Calculations on As4Ba3Cu2Mg2 [P-3m1, #164] (lattice fixed to that of Ba3Mg2Cu2Sb4) with SevenNet-l3i5+D3(BJ) (machine-learned potential) yield a G_VRH of 19.02 GPa, an isotropic Young's modulus in the Voigt–Reuss–Hill (VRH) scheme of 44.12 GPa, a second-order elastic constant C11 of 52.27 GPa, a second-order elastic constant C12 of 10.83 GPa, a second-order elastic constant C13 of 5.47 GPa and a second-order elastic constant C33 of 47.34 GPa.